Simulation summary

r2SCAN+rVV10 gives the TaC(100)/HgI2(001) interface (remark: this method failed a lab check: work of separation) a work of separation of 0.552 J/m². r2SCAN+rVV10 with HSE06 band edges predicts that PbO on InSe has an electron barrier from the lower sheet into the upper of 2.12 eV. r2SCAN+rVV10 with HSE06 band edges predicts that R-3m RbTbSe2(10-11) on I-42d CuGaSe2(110) (remark: 4f levels left out) has a valence offset (film less substrate) of -0.266 eV and a conduction offset (film less substrate) of 0.909 eV. r2SCAN+rVV10 with HSE06 band edges gives a bilayer with GaS on top of Sb2Te3 an electron barrier from the lower sheet into the upper of 0.960 eV.